Computed values

orthorhombic BaNiZnGe2 (barium nickel zinc germanide) (F222) was studied in DFT (r2SCAN), where its elastic Debye temperature equals 205.8 K. Within DFT (PBEsol), orthorhombic HfPdGe (hafnium palladium germanide) (Pnma) is found to have an elastic Debye temperature of 347.4 K. orthorhombic Sr4CuNi3Ge2Si2 (Fmm2) was studied in MACE-MPA-0 (machine-learned potential), where its elastic Debye temperature equals 229.7 K. Within PET-OMat-S (machine-learned potential), orthorhombic Cu2ZnGeSe3Te (Amm2) is found to have an elastic Debye temperature of 245.4 K. orthorhombic TiNiCuAl intermetallic (Imm2) was studied in DFT (PBEsol), where its elastic Debye temperature equals 462.5 K. Within DFT (r2SCAN), orthorhombic PtSi (Pnma) is found to have an elastic Debye temperature of 335.4 K. Within MACE-MPA-0 (machine-learned potential), monoclinic Sn2HgO2Cl2 (C2/m) is found to have an elastic Debye temperature of 141.2 K. Within DFT (r2SCAN), monoclinic Y2GaGe2 (yttrium gallium germanide) (C2/m) is found to have an elastic Debye temperature of 331.2 K. Within PET-OMAD-S (machine-learned potential), rhombohedral La4Cs4Se3STe4 (R3m) is found to have an elastic Debye temperature of 158.7 K. tetragonal BaMnAlIn2 intermetallic (P4/mmm) was studied in DFT (PBEsol), where its elastic Debye temperature equals 284.0 K. Within PET-MAD-S 1.6 (machine-learned potential), monoclinic Al3B2P4As (Cm) is found to have an elastic Debye temperature of 626.6 K. Within DFT (PBEsol), CsK2Cl3 (Immm) is found to have an elastic Debye temperature of 183.2 K. Within hybrid DFT (HSE06), α-PbO2-type GeO2 (Pbcn) is found to have an elastic Debye temperature of 768.7 K. Experimentally, GeO2 (amorphous) has a Debye temperature of 307 K (from elastic constants, sound velocities). monoclinic RuSbAs (P2_1/c) was studied in DFT (PBEsol), where its elastic Debye temperature equals 410.0 K. monoclinic InAl2C (indium aluminum carbide) (C2/m) was studied in DFT (PBEsol), where its elastic Debye temperature equals 424.9 K. TaNbMo12 (R-3) was studied in PET-OMat-S (machine-learned potential), where its elastic Debye temperature equals 410.5 K. Within PET-MAD-S 1.6 (machine-learned potential), monoclinic FrCsH2O2 (Cm) is found to have an elastic Debye temperature of 195.6 K. orthorhombic In4AlP3As2 (Imm2) was studied in MACE-MPA-0 (machine-learned potential), where its elastic Debye temperature equals 276.0 K. Within DFT (PBEsol), orthorhombic Ti4FeNi intermetallic (Cmmm) is found to have an elastic Debye temperature of 457.6 K. rhombohedral Sc8Si4Te3Se (R-3m) was studied in PET-OMat-S (machine-learned potential), where its elastic Debye temperature equals 350.8 K. rhombohedral InCrO3 (indium chromium oxide) (R-3) was studied in DFT (PBEsol), where its elastic Debye temperature equals 517.9 K. Within DFT (PBEsol), GdBiO4 (P21/c) is found to have an elastic Debye temperature of 361.1 K. Within DFT (PBEsol), orthorhombic Ni8InSn2 intermetallic (Immm) is found to have an elastic Debye temperature of 335.5 K. Co2Hf3Ge4 (C2/m) was studied in DFT (r2SCAN), where its elastic Debye temperature equals 344.6 K.